Relaxed structures from a DFT study of the reaction Zn(C2H5)2(g) + NH2* → NH(ZnC2H5)* + C2H6(g) (exchange with a surface group; the two bonds swap partners) at a surface Al atom on otherwise clean AlN(10-10); a neighbouring N bears H

They can include metastable forms, forms that only their symmetry keeps from distorting, and reference structures, such as a clean host or a free molecule. Many lattices were held, and may come from another functional. Learned potentials proposed many of the starting structures, and made any amorphous part.

A slab (48 Al, 4 C, 29 H, 49 N and 1 Zn atoms), relaxed in r2SCAN+rVV10 with the first 48 atoms held:
131
Lattice="12.4152 0 0 0 9.9456 0 0 0 25" pbc="T T F"
H 0 4.48 6
H 3.104 4.48 6
H 6.208 4.48 6
H 9.311 4.48 6
H 0 9.453 6
H 3.104 9.453 6
H 6.208 9.453 6
H 9.311 9.453 6
H 0 2.213 6.542
H 3.104 2.213 6.542
H 6.208 2.213 6.542
H 9.311 2.213 6.542
H 0 7.186 6.542
H 3.104 7.186 6.542
H 6.208 7.186 6.542
H 9.311 7.186 6.542
Al 0 0 7.501
Al 3.104 0 7.501
Al 6.208 0 7.501
Al 9.311 0 7.501
N 0 1.898 7.501
N 3.104 1.898 7.501
N 6.208 1.898 7.501
N 9.311 1.898 7.501
Al 0 4.973 7.501
Al 3.104 4.973 7.501
Al 6.208 4.973 7.501
Al 9.311 4.973 7.501
N 0 6.871 7.501
N 3.104 6.871 7.501
N 6.208 6.871 7.501
N 9.311 6.871 7.501
Al 1.552 2.486 8.397
Al 4.656 2.486 8.397
Al 7.76 2.486 8.397
Al 10.863 2.486 8.397
N 1.552 4.385 8.397
N 4.656 4.385 8.397
N 7.76 4.385 8.397
N 10.863 4.385 8.397
Al 1.552 7.459 8.397
Al 4.656 7.459 8.397
Al 7.76 7.459 8.397
Al 10.863 7.459 8.397
N 1.552 9.357 8.397
N 4.656 9.357 8.397
N 7.76 9.357 8.397
N 10.863 9.357 8.397
N 1.56 1.882 10.179
N 4.649 1.879 10.167
N 7.753 1.883 10.175
N 10.866 1.883 10.186
Al 1.553 4.935 10.194
Al 4.653 4.944 10.182
Al 7.76 4.938 10.192
Al 10.864 4.935 10.199
N 1.557 6.848 10.179
N 4.655 6.849 10.171
N 7.757 6.849 10.178
N 10.863 6.848 10.176
Al 1.554 9.922 10.194
Al 4.654 9.925 10.186
Al 7.759 9.921 10.193
Al 10.864 9.919 10.198
Al 0.001 7.457 11.039
Al 3.111 7.461 11.041
Al 6.2 7.46 11.037
Al 9.312 7.458 11.04
Al 0.016 2.483 11.062
Al 3.115 2.474 11.086
Al 6.186 2.478 11.055
Al 9.303 2.483 11.05
N 0.004 4.37 11.09
N 3.118 4.368 11.085
N 6.194 4.372 11.081
N 9.307 4.369 11.091
N 0.003 9.343 11.088
N 3.11 9.343 11.086
N 6.202 9.34 11.078
N 9.309 9.344 11.09
N 6.187 1.876 12.838
N 0.014 1.864 12.89
N 3.117 1.883 12.884
N 9.297 1.862 12.891
Al 3.057 4.923 12.899
Al 6.247 4.931 12.895
N -0.001 6.824 12.87
N 3.116 6.825 12.868
N 6.199 6.828 12.867
N 9.31 6.826 12.875
Al 3.096 9.939 12.929
Al 6.215 9.936 12.914
Al 0.009 4.919 12.961
Al 9.309 4.922 12.964
Al 0.005 9.91 12.956
Al 9.309 9.909 12.964
Al 7.721 2.581 13.539
Al 10.863 2.597 13.509
Al 1.554 7.566 13.493
Al 7.757 7.577 13.496
Al 10.865 7.57 13.511
Al 1.575 2.57 13.644
Al 4.655 7.55 13.578
N 7.748 4.345 13.732
N 10.864 4.348 13.73
N 1.56 4.354 13.738
N 4.657 4.354 13.719
N 1.565 9.314 13.724
N 4.659 9.33 13.726
N 7.743 9.324 13.721
N 10.866 9.321 13.727
Al 4.672 2.439 13.844
H 4.657 4.627 14.704
H 0.523 1.776 15.413
H 5.539 6.881 15.427
N 4.732 1.861 15.536
H 2.363 2.052 15.544
H 3.725 7.042 15.517
Zn 4.785 0.008 15.758
C 1.386 1.959 16.073
C 4.67 7.053 16.098
H 4.835 2.44 16.359
H 1.675 9.803 16.437
H 1.215 2.913 16.575
H 4.621 6.122 16.681
C 4.828 8.341 16.893
C 1.529 0.772 17.015
H 5.767 8.297 17.456
H 0.636 0.655 17.633
H 4.028 8.389 17.641
H 2.392 0.913 17.671

A slab (48 Al, 4 C, 29 H, 49 N and 1 Zn atoms), relaxed in r2SCAN+rVV10 with the first 48 atoms held:
131
Lattice="12.4152 0 0 0 9.9456 0 0 0 25" pbc="T T F"
H 0 4.48 6
H 3.104 4.48 6
H 6.208 4.48 6
H 9.311 4.48 6
H 0 9.453 6
H 3.104 9.453 6
H 6.208 9.453 6
H 9.311 9.453 6
H 0 2.213 6.542
H 3.104 2.213 6.542
H 6.208 2.213 6.542
H 9.311 2.213 6.542
H 0 7.186 6.542
H 3.104 7.186 6.542
H 6.208 7.186 6.542
H 9.311 7.186 6.542
Al 0 0 7.501
Al 3.104 0 7.501
Al 6.208 0 7.501
Al 9.311 0 7.501
N 0 1.898 7.501
N 3.104 1.898 7.501
N 6.208 1.898 7.501
N 9.311 1.898 7.501
Al 0 4.973 7.501
Al 3.104 4.973 7.501
Al 6.208 4.973 7.501
Al 9.311 4.973 7.501
N 0 6.871 7.501
N 3.104 6.871 7.501
N 6.208 6.871 7.501
N 9.311 6.871 7.501
Al 1.552 2.486 8.397
Al 4.656 2.486 8.397
Al 7.76 2.486 8.397
Al 10.863 2.486 8.397
N 1.552 4.385 8.397
N 4.656 4.385 8.397
N 7.76 4.385 8.397
N 10.863 4.385 8.397
Al 1.552 7.459 8.397
Al 4.656 7.459 8.397
Al 7.76 7.459 8.397
Al 10.863 7.459 8.397
N 1.552 9.357 8.397
N 4.656 9.357 8.397
N 7.76 9.357 8.397
N 10.863 9.357 8.397
N 1.561 1.88 10.177
N 4.646 1.884 10.179
N 7.753 1.885 10.184
N 10.872 1.883 10.182
Al 1.548 4.931 10.195
Al 4.651 4.942 10.179
Al 7.763 4.938 10.191
Al 10.867 4.933 10.198
N 1.556 6.847 10.175
N 4.659 6.85 10.169
N 7.756 6.85 10.178
N 10.859 6.847 10.172
Al 1.548 9.925 10.193
Al 4.649 9.932 10.182
Al 7.764 9.922 10.191
Al 10.869 9.922 10.2
Al 9.322 2.484 11.045
Al 3.106 7.464 11.031
Al 6.203 7.461 11.028
Al 9.316 7.459 11.037
Al 12.413 7.46 11.037
Al 0.029 2.477 11.091
Al 3.091 2.472 11.11
Al 6.185 2.481 11.054
N -0.001 4.365 11.078
N 3.122 4.364 11.073
N 6.195 4.373 11.089
N 9.303 4.371 11.093
N 0.001 9.344 11.087
N 3.114 9.347 11.08
N 6.201 9.345 11.08
N 9.306 9.345 11.094
N 3.132 6.821 12.845
N 12.396 6.816 12.848
Al 3.062 0.001 12.914
N 0.026 1.867 12.895
N 3.097 1.888 12.913
N 6.195 1.881 12.877
N 9.316 1.862 12.884
Al 0.011 4.91 12.948
Al 3.042 4.921 12.875
Al 6.252 4.945 12.894
N 6.204 6.841 12.869
N 9.306 6.832 12.874
Al 6.226 9.935 12.9
Al 9.32 4.929 12.964
Al 0.014 9.922 12.973
Al 9.32 9.911 12.967
Al 7.761 2.604 13.494
Al 10.893 2.591 13.525
Al 1.547 7.512 13.488
Al 4.648 7.552 13.541
Al 7.764 7.587 13.496
Al 10.87 7.569 13.508
N 10.862 4.346 13.726
N 1.562 4.395 13.707
N 4.659 4.357 13.716
N 7.748 4.357 13.74
N 1.569 9.258 13.692
N 4.655 9.339 13.722
N 7.74 9.336 13.735
N 10.866 9.317 13.734
Al 4.64 2.463 13.756
Al 1.543 2.564 13.892
H 4.631 4.657 14.693
H 5.54 6.888 15.483
N 4.706 1.908 15.576
H 3.727 6.985 15.552
Zn 4.712 9.847 15.659
C 1.385 2.184 15.846
H 3.859 2.196 16.07
H 5.477 2.293 16.118
H 0.408 2.66 16.06
C 4.662 7.036 16.145
H 0.636 0.163 16.152
H 2.355 0.279 16.349
H 2.069 2.89 16.353
C 1.418 0.823 16.538
H 4.638 6.119 16.751
C 4.765 8.343 16.925
H 5.685 8.34 17.518
H 1.301 0.892 17.628
H 3.934 8.407 17.634

A slab (48 Al, 4 C, 29 H, 49 N and 1 Zn atoms), relaxed in r2SCAN+rVV10 with the first 48 atoms held:
131
Lattice="12.4152 0 0 0 9.9456 0 0 0 25" pbc="T T F"
H 0 4.48 6
H 3.104 4.48 6
H 6.208 4.48 6
H 9.311 4.48 6
H 0 9.453 6
H 3.104 9.453 6
H 6.208 9.453 6
H 9.311 9.453 6
H 0 2.213 6.542
H 3.104 2.213 6.542
H 6.208 2.213 6.542
H 9.311 2.213 6.542
H 0 7.186 6.542
H 3.104 7.186 6.542
H 6.208 7.186 6.542
H 9.311 7.186 6.542
Al 0 0 7.501
Al 3.104 0 7.501
Al 6.208 0 7.501
Al 9.311 0 7.501
N 0 1.898 7.501
N 3.104 1.898 7.501
N 6.208 1.898 7.501
N 9.311 1.898 7.501
Al 0 4.973 7.501
Al 3.104 4.973 7.501
Al 6.208 4.973 7.501
Al 9.311 4.973 7.501
N 0 6.871 7.501
N 3.104 6.871 7.501
N 6.208 6.871 7.501
N 9.311 6.871 7.501
Al 1.552 2.486 8.397
Al 4.656 2.486 8.397
Al 7.76 2.486 8.397
Al 10.863 2.486 8.397
N 1.552 4.385 8.397
N 4.656 4.385 8.397
N 7.76 4.385 8.397
N 10.863 4.385 8.397
Al 1.552 7.459 8.397
Al 4.656 7.459 8.397
Al 7.76 7.459 8.397
Al 10.863 7.459 8.397
N 1.552 9.357 8.397
N 4.656 9.357 8.397
N 7.76 9.357 8.397
N 10.863 9.357 8.397
N 1.549 1.879 10.167
N 4.644 1.884 10.179
N 7.748 1.889 10.196
N 10.86 1.882 10.174
Al 1.55 4.934 10.184
Al 4.657 4.944 10.178
Al 7.769 4.934 10.19
Al 10.873 4.933 10.206
N 1.555 6.84 10.171
N 7.761 6.848 10.177
N 10.868 6.844 10.181
N 4.656 6.853 10.179
Al 1.547 9.922 10.188
Al 4.651 9.927 10.19
Al 7.759 9.926 10.197
Al 10.863 9.919 10.191
Al 3.092 7.47 11.033
Al 6.212 7.478 11.026
Al 9.318 7.46 11.041
Al 0.007 2.478 11.062
Al 3.086 2.462 11.087
Al 6.177 2.473 11.079
Al 9.318 2.481 11.063
N 0.021 4.369 11.103
N 3.114 4.361 11.067
N 6.201 4.367 11.078
N 9.313 4.368 11.096
Al 0.011 7.447 11.052
N 3.103 9.345 11.071
N 9.308 9.346 11.087
N 12.411 9.328 11.065
N 6.204 9.358 11.091
N 12.386 1.85 12.83
Al 3.062 4.935 12.842
N 3.073 1.877 12.877
N 6.157 1.896 12.929
N 9.31 1.865 12.91
Al 6.274 4.953 12.87
N 0.026 6.804 12.888
N 3.101 6.824 12.865
N 6.21 6.841 12.865
N 9.309 6.823 12.874
Al 3.083 9.934 12.928
Al 12.409 9.901 12.915
Al 0.026 4.898 12.972
Al 9.333 4.922 12.965
Al 6.199 9.938 12.965
Al 9.314 9.907 12.959
Al 7.743 2.599 13.523
Al 10.877 7.547 13.504
Al 4.649 7.614 13.451
Al 7.766 7.59 13.504
Al 10.885 2.574 13.591
Al 1.558 7.567 13.584
N 10.881 4.349 13.737
N 4.672 4.395 13.662
N 7.756 4.358 13.737
N 1.544 9.324 13.687
N 4.638 9.347 13.72
N 7.752 9.336 13.727
N 10.866 9.296 13.709
Al 1.487 2.414 13.77
Al 4.572 2.486 13.787
N 1.612 4.293 13.758
H 4.698 4.721 14.631
H 11.423 1.142 15.27
H 1.044 6.637 15.525
N 4.041 2.537 15.6
Zn 2.392 4.019 15.632
C 1.015 1.918 15.72
H 2.74 7.25 15.663
H 1.397 0.893 15.819
H 11.469 2.912 15.759
C 11.902 1.908 15.914
H 3.711 1.653 15.982
C 1.892 6.823 16.22
H 4.726 2.883 16.269
H 1.424 2.431 16.614
H 11.582 1.617 16.922
C 2.281 5.517 16.918
H 1.55 7.628 16.881
H 3.202 5.674 17.491
H 1.509 5.266 17.656

A slab (48 Al, 4 C, 29 H, 49 N and 1 Zn atoms), relaxed in r2SCAN+rVV10 with the first 48 atoms held:
131
Lattice="12.4152 0 0 0 9.9456 0 0 0 25" pbc="T T F"
H 0 4.48 6
H 3.104 4.48 6
H 6.208 4.48 6
H 9.311 4.48 6
H 0 9.453 6
H 3.104 9.453 6
H 6.208 9.453 6
H 9.311 9.453 6
H 0 2.213 6.542
H 3.104 2.213 6.542
H 6.208 2.213 6.542
H 9.311 2.213 6.542
H 0 7.186 6.542
H 3.104 7.186 6.542
H 6.208 7.186 6.542
H 9.311 7.186 6.542
Al 0 0 7.501
Al 3.104 0 7.501
Al 6.208 0 7.501
Al 9.311 0 7.501
N 0 1.898 7.501
N 3.104 1.898 7.501
N 6.208 1.898 7.501
N 9.311 1.898 7.501
Al 0 4.973 7.501
Al 3.104 4.973 7.501
Al 6.208 4.973 7.501
Al 9.311 4.973 7.501
N 0 6.871 7.501
N 3.104 6.871 7.501
N 6.208 6.871 7.501
N 9.311 6.871 7.501
Al 1.552 2.486 8.397
Al 4.656 2.486 8.397
Al 7.76 2.486 8.397
Al 10.863 2.486 8.397
N 1.552 4.385 8.397
N 4.656 4.385 8.397
N 7.76 4.385 8.397
N 10.863 4.385 8.397
Al 1.552 7.459 8.397
Al 4.656 7.459 8.397
Al 7.76 7.459 8.397
Al 10.863 7.459 8.397
N 1.552 9.357 8.397
N 4.656 9.357 8.397
N 7.76 9.357 8.397
N 10.863 9.357 8.397
N 1.559 1.883 10.173
N 4.645 1.884 10.176
N 7.757 1.888 10.186
N 10.865 1.885 10.177
Al 1.554 4.934 10.184
Al 4.655 4.938 10.184
Al 7.763 4.932 10.196
Al 10.862 4.932 10.197
N 1.556 6.843 10.175
N 4.655 6.846 10.177
N 7.759 6.844 10.177
N 10.862 6.844 10.176
Al 1.551 9.927 10.189
Al 4.656 9.927 10.191
Al 7.76 9.925 10.195
Al 10.861 9.924 10.191
Al -0.001 7.46 11.029
Al 3.103 7.47 11.027
Al 6.211 7.467 11.032
Al 9.311 7.46 11.042
Al 0.015 2.473 11.068
Al 3.098 2.458 11.106
Al 6.186 2.472 11.07
Al 9.319 2.48 11.068
N 0.014 4.368 11.082
N 3.108 4.36 11.088
N 6.194 4.369 11.088
N 9.312 4.368 11.098
N 3.104 9.347 11.077
N 6.208 9.345 11.081
N 9.311 9.347 11.086
N 12.414 9.339 11.068
N 0.001 1.874 12.848
Al 3.099 0.005 12.939
N 3.095 1.896 12.905
N 6.188 1.883 12.87
N 9.321 1.869 12.916
Al 3.084 4.913 12.872
Al 6.256 4.928 12.901
Al 12.394 4.911 12.907
N 0.008 6.811 12.863
N 3.107 6.808 12.874
N 6.203 6.823 12.874
N 9.308 6.821 12.874
Al 6.211 9.937 12.95
Al 12.409 9.927 12.923
Al 9.321 4.917 12.97
Al 9.315 9.912 12.959
Al 7.74 2.584 13.536
Al 1.551 7.592 13.473
Al 4.653 7.61 13.466
Al 7.76 7.579 13.507
Al 10.868 7.563 13.499
Al 10.897 2.574 13.601
N 1.557 4.339 13.743
N 7.755 4.346 13.743
N 4.659 4.351 13.721
N 10.879 4.354 13.741
N 1.548 9.327 13.681
N 4.65 9.343 13.701
N 7.757 9.325 13.717
N 10.871 9.31 13.708
Al 1.529 2.419 13.835
Al 4.644 2.424 13.841
H 4.672 4.637 14.703
H 11.441 1.215 15.344
N 4.593 2.138 15.623
Zn 1.558 4.695 15.577
C 1.06 1.952 15.734
H 1.442 0.932 15.866
H 11.509 2.954 15.88
H 4.523 1.198 15.99
C 11.959 1.952 15.996
H 5.035 2.726 16.316
H 1.561 2.517 16.534
H 11.673 1.625 17.003
C 1.704 5.408 17.36
H 2.617 6.017 17.393
H 0.879 6.11 17.524
H 2.568 3.657 18.347
H 0.819 3.762 18.493
C 1.736 4.356 18.472
H 1.845 4.822 19.457

A slab (48 Al, 2 C, 23 H, 49 N and 1 Zn atoms), relaxed in r2SCAN+rVV10 with the first 48 atoms held:
123
Lattice="12.4152 0 0 0 9.9456 0 0 0 25" pbc="T T F"
H 0 4.48 6
H 3.104 4.48 6
H 6.208 4.48 6
H 9.311 4.48 6
H 0 9.453 6
H 3.104 9.453 6
H 6.208 9.453 6
H 9.311 9.453 6
H 0 2.213 6.542
H 3.104 2.213 6.542
H 6.208 2.213 6.542
H 9.311 2.213 6.542
H 0 7.186 6.542
H 3.104 7.186 6.542
H 6.208 7.186 6.542
H 9.311 7.186 6.542
Al 0 0 7.501
Al 3.104 0 7.501
Al 6.208 0 7.501
Al 9.311 0 7.501
N 0 1.898 7.501
N 3.104 1.898 7.501
N 6.208 1.898 7.501
N 9.311 1.898 7.501
Al 0 4.973 7.501
Al 3.104 4.973 7.501
Al 6.208 4.973 7.501
Al 9.311 4.973 7.501
N 0 6.871 7.501
N 3.104 6.871 7.501
N 6.208 6.871 7.501
N 9.311 6.871 7.501
Al 1.552 2.486 8.397
Al 4.656 2.486 8.397
Al 7.76 2.486 8.397
Al 10.863 2.486 8.397
N 1.552 4.385 8.397
N 4.656 4.385 8.397
N 7.76 4.385 8.397
N 10.863 4.385 8.397
Al 1.552 7.459 8.397
Al 4.656 7.459 8.397
Al 7.76 7.459 8.397
Al 10.863 7.459 8.397
N 1.552 9.357 8.397
N 4.656 9.357 8.397
N 7.76 9.357 8.397
N 10.863 9.357 8.397
N 1.558 1.883 10.178
N 4.656 1.877 10.161
N 7.754 1.883 10.177
N 10.863 1.882 10.187
Al 1.552 4.937 10.193
Al 4.656 4.946 10.181
Al 7.76 4.938 10.193
Al 10.863 4.935 10.2
N 1.556 6.848 10.179
N 4.655 6.85 10.171
N 7.756 6.848 10.179
N 10.863 6.848 10.178
Al 1.554 9.921 10.194
Al 4.656 9.922 10.186
Al 7.759 9.921 10.193
Al 10.863 9.917 10.199
Al 0.001 7.458 11.042
Al 3.111 7.461 11.042
Al 6.2 7.46 11.041
Al 9.311 7.458 11.042
Al 0.009 2.482 11.056
Al 3.124 2.475 11.064
Al 6.188 2.477 11.061
Al 9.302 2.482 11.056
N 0.005 4.369 11.092
N 3.118 4.37 11.084
N 6.194 4.371 11.082
N 9.307 4.369 11.092
N 0.003 9.344 11.089
N 3.11 9.341 11.081
N 6.203 9.34 11.079
N 9.308 9.344 11.089
N 6.185 1.876 12.846
N 0.012 1.862 12.897
N 3.129 1.877 12.853
N 9.299 1.862 12.898
Al 3.065 4.93 12.899
Al 6.247 4.929 12.898
N 0.002 6.824 12.875
N 3.114 6.827 12.87
N 6.198 6.827 12.869
N 9.309 6.824 12.875
Al 3.1 9.935 12.926
Al 6.213 9.935 12.92
Al 0.003 4.921 12.965
Al 9.307 4.92 12.964
Al 0.004 9.907 12.964
Al 9.308 9.907 12.964
Al 1.59 2.582 13.544
Al 7.719 2.579 13.547
Al 10.863 2.596 13.528
Al 1.555 7.574 13.498
Al 7.757 7.574 13.498
Al 10.863 7.567 13.514
Al 4.656 7.549 13.59
N 1.563 4.345 13.734
N 7.748 4.344 13.733
N 10.863 4.348 13.73
N 4.656 4.353 13.719
N 1.568 9.321 13.72
N 4.658 9.328 13.724
N 7.743 9.321 13.719
N 10.863 9.317 13.723
Al 4.66 2.437 13.85
H 4.659 4.62 14.706
H 5.55 6.938 15.434
N 4.689 1.862 15.537
H 3.723 6.996 15.471
Zn 4.704 0.015 15.773
C 4.651 7.052 16.078
H 4.677 2.44 16.366
H 4.637 6.112 16.648
C 4.709 8.338 16.89
H 5.603 8.313 17.522
H 3.856 8.355 17.577
